First-principles data

With r2SCAN meta-GGA, we obtain for LiInGa intermetallic (Pnma) (spin polarisation off) a density of 5.22 g/cm³, a cohesive energy of 2.49 eV/atom and a states at Fermi level of 0.211 per eV per atom.